1. monoclinic F11N5Sb2 (space group C2/c): r²SCAN+rVV10 elastic shear modulus 7 GPa, Young's modulus of elasticity 17 GPa
2. tetragonal KAg4Te3 (potassium silver telluride) (space group P4/mmm): r²SCAN elastic shear modulus 9 GPa, Young's modulus of elasticity 25 GPa
3. orthorhombic Ta2Ni3S8 (tantalum nickel sulfide) (space group Pbam): r²SCAN elastic shear modulus 31 GPa, Young's modulus of elasticity 73 GPa
4. tetragonal TlIn3Se4 (thallium indium selenide) (space group I422): r²SCAN elastic shear modulus 14 GPa, Young's modulus of elasticity 36 GPa
5. Er3AlN (space group Pm-3m): r²SCAN elastic shear modulus 79 GPa, Young's modulus of elasticity 188 GPa
6. tetragonal Ca2Ge2O7Zn (space group P-421m): r²SCAN elastic shear modulus 18 GPa, Young's modulus of elasticity 51 GPa
7. tetragonal CaB4 (calcium boride) (space group P4/mbm): r²SCAN elastic shear modulus 122 GPa, Young's modulus of elasticity 287 GPa
8. ReO3-type AlF3: r²SCAN elastic shear modulus 84 GPa, Young's modulus of elasticity 210 GPa